Calculated properties

- SiSn (Cm), -1% biaxial strain in the (010) plane: DFT (PBEsol) density of states within about 0.2 eV of the Fermi energy 0.065 states/eV per atom, strain energy per atom 2.326 meV atom⁻¹, half-trace of the in-plane stress tensor (compression negative) -1.272 GPa
- orthorhombic Al4Y4Ge3Si (Amm2), +3% biaxial strain in the (001) plane, other dimensions held: DFT-LDA density of states within about 0.4 eV of the Fermi energy 0.315 states/eV per atom, strain energy per atom 22.38 meV atom⁻¹, half-trace of the in-plane stress tensor (compression negative) 5.792 GPa
- monoclinic ordered Ge0.5Si2.5N4 (Pm), -3.6% biaxial strain in the (100) plane, other dimensions held: DFT (PBEsol) (remark: without LO-TO splitting) highest Γ-point phonon frequency 1126 cm⁻¹
- osbornite (titanium mononitride): AM05 (remark: doubtful) average band velocity magnitude at E_F 7.436 10⁵ m/s
- WSSe, sheet, +1.6% biaxial strain in its plane: Stillinger-Weber (force field) (remark: without LO-TO splitting) highest Γ-point phonon frequency 483 cm⁻¹
- orthorhombic germanium(II) sulfide, +1% biaxial strain in the (100) plane: PBE0@PBE theoretical VBM–CBM gap 2.49 eV [experimental value: unstrained GeS (orthorhombic, Pnma): band gap = 1.8 eV]
- hexagonal SnIn (P6_3/mmc): PET-OMat-S (machine-learned potential) (remark: doubtful: it relaxed to a cell whose proportions differ from the given one's by over 8%) bulk modulus 41 GPa
- monoclinic ZrHf5N6 (C2/m): DFT (PBEsol) ΔH_f -1.98 eV per atom
- monoclinic Al3InAs2N2 (C2): DFT (PBEsol) ΔH_f -0.57 eV per atom
- orthorhombic ZnMgSiO4 (Imma): DFT (PBEsol) average electron effective mass 0.33 m_0
- rhombohedral MnCdO2 (R-3m), +2.4% biaxial strain in the (0001) plane: r2SCAN meta-GGA net magnetic moment μ 1.25 Bohr magnetons per atom
- zinc-blende GaP (F-43m): DFT (PBEsol) theoretical minimum direct band gap 1.810 eV [experimental value: smallest direct gap = 2.89 eV]